Simulation summary

bare θ-TaN(0001), Ta termination, ordered monolayer of the thiol C8H18S (R-SH → RS* + ½ H2, R = octyl), molecular coverage 3.84 nm⁻², 2 per periodic cell by rev-vdW-DF2 (remark: this kind of calculation missed its lab check; such changes were mostly too negative) => change in work function on coating -1.95 eV
4H-SiC in P63mc, B on C's site next to a vacancy of C, on the quasi-cubic site of C and the quasi-cubic site of C, net spin 0 μB at charge +1 and 1 μB at charge 0 by HISS (remark: such values missed their lab check) => emission width at 0 K (hole capture at charge 0) 0.45 eV
α-arsenic telluride, Gd-for-As substitution (Gd_As), 4i Wyckoff site, 3 Te neighbours, mean distance 2.67 Å, most favourable growth conditions, Δμ_Gd = -4.43 eV and Δμ_As = 0 eV relative to the elemental phases by r²SCAN+rVV10 with HSE06 band edges (remark: a lower state may be missing; the guest's 4f shell is frozen; not checked against measurements) => formation energy with Fermi level at valence band top (charge 0) 0.80 eV, formation energy with Fermi level in mid gap 0.80 eV
near-interface Sn_Zn in an a-Al2O3/a-InGaZn4O7 stack, 1.4 Å from interface 2 in a-InGaZn4O7, coordinated by 4 O by HSE06 (remark: one site in one model) => net spin moment (charge state 0) 0.00 μB, length of the Sn atom's shortest bond, to O (charge state 0) 2.095 Å, intrinsic atomic orbital (IAO) charge of the Sn atom (charge state 0) 1.11 e